Calculated properties

Task: estimate the r²SCANh result for B14Cu16GeSe32Zn [I-4] (spin polarisation off).
Answer: calculated VBM–CBM gap 1.56 eV

Q: What does PBEsol give for the (111) surface of HfVGe [P4/nmm]?
A: The work function Φ is 4.42 eV.

Task: estimate the r²SCAN+rVV10 result for the (301) surface of orthorhombic BiSbSe3 [Pnma].
Answer: specific surface energy 0.31 J/m^2

Task: estimate the r²SCAN+rVV10 result for Ge7Pb [P-43m].
Answer: G 43 GPa and modulus of elasticity in tension 105 GPa

Q: What does r²SCAN+rVV10 give for Bi2Pb4Se7 [R-3m]?
A: The magnetization M is 0.00 μ_B/atom.

Q: What does r²SCAN+rVV10 give for HoAsSe [Pnma]?
A: The D_calc is 8.12 g/cc, the formation energy with respect to competing phases is -63 meV atom⁻¹ and the D(E_F) is 0.01 per eV per atom.

Task: estimate the HSE06 result for B2NiO6Pb [R-3].
Answer: calculated VBM–CBM gap 3.12 eV

Task: estimate the G0W0 from r²SCAN result for palmierite-type Ba3Nb2O8.
Answer: calculated E_g^G₀W₀ 6.71 eV

Task: estimate the r²SCAN result for a Fe_i center in O4RuZn [P2/c].
Answer: relaxation volume Ω_rel of an interstitial iron atom 12.8 Å^3 and net spin moment change of the simulation cell after inserting one iron atom 2.02 μ_B

Q: What does RPBE give for Co4Ga3Ge(21-31) surface [R3]?
A: The ΔE_C (RPBE) is 1.79 eV, the adsorption energy of CH3 calculated with the RPBE functional is 0.67 eV and the ΔE(*C) − ΔE(*CH3) (GGA-RPBE) is 1.12 eV.

Q: What does HSE06 give for O12SnV4 [C2]?
A: The average volume per atom is 14.9 Å³/atom.

Q: What does an optimally tuned hybrid (PBE-based) give for GaO [Imm2]?
A: The tuned short-range exact-exchange mixing parameter is 37.1 % and the Wannier spread Ω of the orbital used for tuning is 2.08 Å².

Task: estimate the r²SCAN result for the (110) surface of Ba16Cu31InO32 [C2/m] (remark: may be polar).
Answer: specific surface energy 0.80 J/m^2

Q: What does r²SCAN+rVV10 give for Bi2La4Te [P4/mmm] (remark: the magnetic order is undecided)?
A: The magnetization M is 0.08 μ_B/atom.

Task: estimate the r²SCAN result for InKTe2 [I4/mcm].
Answer: D_calc 4.83 g/cc, formation energy with respect to competing phases -74 meV atom⁻¹ and crystal binding energy relative to isolated atoms 2.84 eV atom⁻¹

Task: estimate the r²SCAN result for AgLuSb2(111) surface [P4/nmm].
Answer: specific surface energy 0.71 J/m^2

Q: What does r²SCAN give for Sr7Ti6Ir2MoO24 [P1]?
A: The D_calc is 6.09 g/cc, the formation energy with respect to competing phases is 138 meV atom⁻¹ and the crystal binding energy relative to isolated atoms is 6.16 eV atom⁻¹.

Q: What does GW (G0W0 from HSE06) give for BaSSe2 [P-42_1m] (start: HSE06)?
A: The calculated VBM–CBM gap is 2.59 eV.

Task: estimate the r²SCAN result for pyrite-type CdSe2 [Pa-3].
Answer: electronic dielectric constant 8.88

Q: What does HSE06 with spin-orbit coupling where it matters, over all directions give for Bi12O20Sn [I23]?
A: The effective mass of electrons is 0.99 m_0.

Q: What does r²SCAN give for Ca2Ge7O16 [P-4b2]?
A: The magnetization M is 0.00 μ_B/atom.

Task: estimate the r²SCAN result for AgCu2PS4 [Pmn2_1].
Answer: magnetization M 0.00 μ_B/atom

Task: estimate the r²SCAN result for double perovskite Ba2MgO6U.
Answer: enthalpy of formation -3.31 eV atom⁻¹
In experiments on Ba2MgO6U (Fm-3m), the formation enthalpy is -3245.9 kJ/mol (298.15 K).

Q: What does r²SCAN+rVV10 give for stannite CdCu2SiTe4(001) surface [I-42m]?
A: The CBM depth below vacuum (semi-local functional) is 3.85 eV and the semi-local DFT ionization potential (IP) is 4.60 eV.

Task: estimate the HSE06 result for Ag2SeSnTe2 [Cmc2_1].
Answer: calculated minimum vertical gap between the valence and conduction bands 0.54 eV

Task: estimate the LDA result for HfNZr2 [Cmc2_1].
Answer: compression modulus 148 GPa

Q: What does an optimally tuned hybrid (PBE-based, with a spin-orbit correction) give for ordered ZnTe0.5S0.5 [Cm]?
A: The min. direct gap minus E_g (optimally tuned hybrid DFT) is 0.00 eV.

Task: estimate the HSE06+D3 result for Bi3SbTe6 [P2_1/m].
Answer: enthalpy of formation -0.17 eV atom⁻¹

Task: estimate the HSE06 result for betaII-Li2O4SiZn.
Answer: average volume per atom 10.1 Å³/atom

Task: estimate the r²SCAN result for the (100) surface of SrAg2O2 [I41/amd].
Answer: specific surface energy 0.62 J/m^2

Task: estimate the r²SCAN result for the (001) surface of Ruddlesden-Popper Ba2SnO4 [I4/mmm].
Answer: CBM depth below vacuum (semi-local functional) 0.57 eV and semi-local DFT ionization potential (IP) 4.02 eV

Q: What does HSE06 give for Ba2NbVO6 [I4/mmm]?
A: The calculated VBM–CBM gap is 1.75 eV.